Calculated properties

xenotime-type ScAsO4 was studied in DFT-r2SCAN, where its VB1–VB2 splitting equals 0.08 eV. Within DFT-r2SCAN, La2ZnS4 in P21/m is found to have a VB1–VB2 splitting of 0.20 eV. RbHIBr in Pm, No. 6 was studied in r²SCAN+rVV10, where its VB1–VB2 splitting equals 0.02 eV. Within r²SCAN+rVV10, AgAuGa2Se4 in I-4 is found to have a VB1–VB2 splitting of 0.20 eV. Within r²SCAN+rVV10, Fr2RbNbTe4 in I-42m, No. 121 is found to have a VB1–VB2 splitting of 0.00 eV. Within DFT-r2SCAN, LiBH3 in C2/m, No. 12 is found to have a VB1–VB2 splitting of 0.85 eV. YO(OH) in P2_1/m, No. 11 was studied in DFT-r2SCAN, where its VB1–VB2 splitting equals 0.36 eV. Rb2AgNbS4 in Fddd was studied in r²SCAN+rVV10, where its VB1–VB2 splitting equals 0.00 eV. Tl2Hg2PdCl8 in C2/m, No. 12 was studied in r²SCAN+rVV10, where its VB1–VB2 splitting equals 0.04 eV. Within DFT-r2SCAN, Ca2AcBiO6 in R3, No. 146 is found to have a VB1–VB2 splitting of 0.05 eV. Within r²SCAN+rVV10, HgAsBr in P2_1/m, No. 11 is found to have a VB1–VB2 splitting of 0.94 eV. Ba6BiSb2As in P21/c was studied in r²SCAN+rVV10, where its VB1–VB2 splitting equals 0.00 eV. Within DFT-r2SCAN, Ba2Ho(BO3)2Cl in P2_1/m, No. 11 is found to have a VB1–VB2 splitting of 0.03 eV. Within DFT-r2SCAN, YAg2BiSe4 in P2/m is found to have a VB1–VB2 splitting of 0.53 eV. Within r²SCAN+rVV10, ordered Rb0.4Na0.6I in C2/m, No. 12 is found to have a VB1–VB2 splitting of 0.06 eV. Within r²SCAN+rVV10, CaCd3Cl8 in R-3m, No. 166 is found to have a VB1–VB2 splitting of 0.00 eV. Within r²SCAN+rVV10, C12H10CoKN10 in C2/c is found to have a VB1–VB2 splitting of 0.00 eV. Within DFT-r2SCAN, NbCoSn half-Heusler is found to have a VB1–VB2 splitting of 0.00 eV. BaMg2Bi2 in P-3m1 was studied in r²SCAN+rVV10, where its VB1–VB2 splitting equals 0.00 eV. NH4BeCl3 in P1 was studied in r²SCAN+rVV10, where its VB1–VB2 splitting equals 0.05 eV. Within r²SCAN+rVV10, C13H19NO4S in P2_1, No. 4 is found to have a VB1–VB2 splitting of 0.00 eV. Within r²SCAN+rVV10, C11H9AgCl4N2O2 in P2_1, No. 4 is found to have a VB1–VB2 splitting of 0.32 eV. SbF3 in Imm2, No. 44 was studied in r²SCAN+rVV10, where its VB1–VB2 splitting equals 1.35 eV. YB3O6 in Pca2_1, No. 29 was studied in DFT-r2SCAN, where its VB1–VB2 splitting equals 0.00 eV. Within r²SCAN+rVV10, Ba8Te4Se3S in R-3m, No. 166 is found to have a VB1–VB2 splitting of 0.00 eV. Within DFT-r2SCAN, CaHf2WO8 in Cmmm, No. 65 is found to have a VB1–VB2 splitting of 0.38 eV. Within DFT-r2SCAN, GaAsO4·H2O in C2/c, No. 15 is found to have a VB1–VB2 splitting of 0.19 eV. C7H9AuCl2N in C2/m, No. 12 was studied in r²SCAN+rVV10, where its VB1–VB2 splitting equals 0.04 eV. NiPd3S4 in P4_2/m, No. 84 was studied in DFT-r2SCAN, where its VB1–VB2 splitting equals 0.00 eV. Within r²SCAN+rVV10, ZnC4N2H4I2 in P21/m is found to have a VB1–VB2 splitting of 0.00 eV. Ba2GeSe2S2 in P21/m was studied in r²SCAN+rVV10, where its VB1–VB2 splitting equals 0.23 eV. CuGa2AsSe2 in Cmc21 was studied in DFT-r2SCAN, where its VB1–VB2 splitting equals 0.02 eV.